Simulation summary

When stannite copper magnesium tin selenide is calculated with the study of doping limits (r²SCAN, against HSE06's band edges), the VBM-referenced Fermi energy at the hole-doping limit is 0.21 eV and the n-type doping limit below the CBM is 0.25 eV.
When Ruddlesden–Popper K<sub>2</sub>SrTa<sub>2</sub>O<sub>7</sub> is calculated with the study of doping limits (r²SCAN, against HSE06's band edges), the VBM-referenced Fermi energy at the hole-doping limit is 1.29 eV.
When BiScO4 (I41md) is calculated with the study of doping limits (r²SCAN, against HSE06's band edges), the VBM-referenced Fermi energy at the hole-doping limit is 1.32 eV and the n-type doping limit below the CBM is -0.72 eV.
When Cu1 In1 Mg1 Te3 (C222<sub>1</sub>) is calculated with the study of doping limits (r²SCAN+rVV10, against HSE06's band edges), the VBM-referenced Fermi energy at the hole-doping limit is 0.32 eV, the n-type doping limit below the CBM is 0.48 eV and the doping limit (lesser of n-type and p-type) is 0.32 eV.